Calculated properties

Calculations on the gas-phase dissociation MoCl4 → MoCl3 + Cl with B2GP-PLYP-D3(BJ)//ωB97X-D3(BJ) (remark: not checked against measurements) yield a bond dissociation energy at 0 K of 3.49 eV. Calculations on the Ru(CO)₃ + C₂H₄ dissociation channel of the isolated Ru(C₂H₄)(CO)₃ molecule with ωB97M-V//ωB97X-D3(BJ) (remark: not checked against measurements) yield a bond dissociation energy at 0 K of 1.44 eV. Calculations on the reaction GaF₃(CO)(g) → GaF₂(CO)(g) + F(g) with ωB97M-V//ωB97X-D3(BJ) (remark: not checked against measurements) yield a bond dissociation energy at 0 K of 5.36 eV. With B2GP-PLYP-D3(BJ)//ωB97X-D3(BJ), we obtain for the reaction CF₃OH(g) → CF₃O(g) + H(g) (parent molecule: trifluoromethanol) (remark: not checked against measurements) a bond dissociation energy at 0 K of 4.96 eV. With ωB97M-V//ωB97X-D3(BJ), we obtain for the gas-phase dissociation B(SiH3)3 → B(SiH3)2 + SiH3 (remark: not checked against measurements) a bond dissociation energy at 0 K of 3.51 eV. With r2SCAN-D4//ωB97X-D3(BJ), we obtain for the gas-phase dissociation TaEtCl4 → TaCl4 + C2H5 (remark: not checked against measurements) a bond dissociation energy at 0 K of 2.11 eV. With ωB97M-V//ωB97X-D3(BJ), we obtain for the reaction AsH(OH)(g) → As(OH)(g) + H(g) (remark: not checked against measurements) a bond dissociation energy at 0 K of 2.81 eV. With r2SCAN-D4//ωB97X-D3(BJ), we obtain for the reaction Si₂H₅Cl(g) → Si₂H₅(g) + Cl(g) (parent molecule: chlorodisilane) (remark: not checked against measurements) a bond dissociation energy at 0 K of 4.40 eV. Calculations on the gas-phase dissociation GeMeCl2 → GeCl2 + CH3 with r2SCAN-D4//ωB97X-D3(BJ) (remark: not checked against measurements) yield a bond dissociation energy at 0 K of 1.24 eV. With CCSD(T)//ωB97X-D3(BJ), we obtain for the dissociation of gaseous CH₂=CHCN into CH₂CCN and H (parent molecule: acrylonitrile) (remark: not checked against measurements) a bond dissociation energy at 0 K of 4.53 eV. Calculations on the gas-phase dissociation Mo(CO)4(NMe3) → Mo(CO)3(NMe3) + CO with ωB97M-V//ωB97X-D3(BJ) (remark: not checked against measurements) yield a bond dissociation energy at 0 K of 1.43 eV. Calculations on the gas-phase dissociation PH2Ph → PHPh + H with CCSD(T)//ωB97X-D3(BJ) (remark: not checked against measurements) yield a bond dissociation energy at 0 K of 3.25 eV. Calculations on the gas-phase dissociation In(OEt) → In + OEt with PBE0-D3(BJ)//ωB97X-D3(BJ) (remark: not checked against measurements; a structure keeps a stray imaginary mode) yield a bond dissociation energy at 0 K of 3.21 eV. With B2GP-PLYP-D3(BJ)//ωB97X-D3(BJ), we obtain for the gas-phase dissociation IrCp(CO)(PF3) → Ir(CO)(PF3) + Cp (remark: not checked against measurements) a bond dissociation energy at 0 K of 4.61 eV. With CCSD(T)//ωB97X-D3(BJ), we obtain for the HOPHO + OH dissociation channel of the isolated H₃PO₃ molecule (parent molecule: phosphonic acid) (remark: not checked against measurements) a bond dissociation energy at 0 K of 5.11 eV. With ωB97M-V//ωB97X-D3(BJ), we obtain for the SiF₃ + NCO dissociation channel of the isolated SiF₃(NCO) molecule (remark: not checked against measurements) a bond dissociation energy at 0 K of 5.52 eV. Calculations on the reaction C₃F₆(g) → CF₃CCF₂(g) + F(g) (parent molecule: hexafluoropropene) with CCSD(T)//ωB97X-D3(BJ) (remark: not checked against measurements) yield a bond dissociation energy at 0 K of 5.10 eV. With CCSD(T)//ωB97X-D3(BJ), we obtain for the gas-phase dissociation GaMe(NH2)2 → Ga(NH2)2 + CH3 (remark: not checked against measurements) a bond dissociation energy at 0 K of 3.39 eV. Calculations on the reaction HfH₂Cl(g) → HfH₂(g) + Cl(g) with PBE0-D3(BJ)//ωB97X-D3(BJ) (remark: not checked against measurements) yield a bond dissociation energy at 0 K of 5.44 eV. With CCSD(T)//ωB97X-D3(BJ), we obtain for the gas-phase dissociation GaMeI2 → GaMeI + I (remark: not checked against measurements) a bond dissociation energy at 0 K of 3.07 eV. Calculations on the reaction OsO₃(g) → OsO₂(g) + O(g) with CCSD(T)//ωB97X-D3(BJ) (remark: not checked against measurements; some of this molecule's thresholds have a large triples correction) yield a bond dissociation energy at 0 K of 6.21 eV. Calculations on the gas-phase dissociation BH3(OMe2) → BH2(OMe2) + H with ωB97M-V//ωB97X-D3(BJ) (remark: not checked against measurements) yield a bond dissociation energy at 0 K of 4.40 eV. Calculations on the gas-phase dissociation CHF2CF2CHF2 → CHF2CF2CHF + F (parent molecule: 1,1,2,2,3,3-hexafluoropropane) with ωB97M-V//ωB97X-D3(BJ) (remark: not checked against measurements) yield a bond dissociation energy at 0 K of 5.01 eV. Calculations on the gas-phase dissociation Ta(O)Me2 → TaMe2 + O with B2GP-PLYP-D3(BJ)//ωB97X-D3(BJ) (remark: not checked against measurements; spin-contaminated) yield a bond dissociation energy at 0 K of 8.46 eV.